First-principles data

Within TASK, vacant O site near the boundary between non-crystalline SiO₂ and non-crystalline InGaZnO₄ (5.4 Å deep in the a-InGaZnO₄ layer measured from interface 1, bonded to 2 Ga, 1 In and 1 Zn) (remark: one site in one model; shallow levels aren't counted; a lower structure may be missing) is found to have a stable charge with the Fermi level at the VBM of amorphous InGaZnO4 of 2 e and a stable charge with the Fermi level at the CBM of amorphous InGaZnO4 of 0.00 e.
Within HISS, O-deficient site (V_O) with added S close to the a-Al₂O₃/a-InGaZnO₄ interface (depth in a-InGaZnO₄ = 1.5 Å, relative to interface 1) (remark: one site in one model; shallow levels aren't counted) is found to have a stable charge with the Fermi level at the VBM of amorphous InGaZnO4 of 2 e and a stable charge with the Fermi level at the CBM of amorphous InGaZnO4 of 0.00 e.